Simulation summary

## NbC [#225], Cl_i defect, Cl on the C site with the host atom pushed off it, p(HCl) = p(H2) = 1 bar, assuming no compound formation
r2SCAN+rVV10 on rescaled r2SCAN geometries results
remark: not checked against measurements; the defect's cell may have distorted, which slightly raises its energy; the small cell strains the interstitial, raising its energy
log10 of the solubility in Cl atoms per host atom (100 °C): -105.4
log10 of the solubility in Cl atoms per host atom (400 °C): -60.1
log10 of the solubility in Cl atoms per host atom (800 °C): -39.0